Formula  System  Theory  Remark  Passivation reaction energy (negative if exothermic) exchanging atoms with H2 molecules (Fermi level at mid-gap of amorphous InGaZnO4) [eV]
an O vacancy with added 2 H near the interface of amorphous Al2O3 on amorphous InGaZnO4  6.4 Å into the amorphous InGaZnO4 from interface 1  HSE06  one site in one model; the defect moves or rebonds away from this site; a lower structure may be missing; the passivant doesn't stay bonded at the defect; its depth differs with its charge; not checked against measurements  -2.86